Calculated properties

r²SCAN gives tetragonal Sc3S4 (space group No. 139) (+1.6% (100) biaxial strain) a lattice constant c of 10.43 Å, a density of 3.084 g/cm³, a mean distance to the nearest neighbour of 2.579 Å, a shortest distance from S to its first shell of neighbours of 2.572 Å, a longest distance from S to its first shell of neighbours of 2.634 Å and a strain normal to the (100) plane of -0.478 %. r²SCAN gives cadmoselite (CdSe) (+1% (10-10) biaxial strain) a lattice constant c of 7.155 Å, a density of 5.445 g/cm³, a mean distance to the nearest neighbour of 2.661 Å, a shortest distance from Cd to its first shell of neighbours of 2.661 Å, a longest distance from Cd to its first shell of neighbours of 2.673 Å and a strain normal to the (10-10) plane of -1.125 %. As measured, unstrained CdSe (cadmoselite, wurtzite type, P63mc) has a density of 5.66 g/cm³ (X-ray density). As measured, unstrained CdSe (wurtzite, P63mc) has a = 4.3, c = 7.007 Å.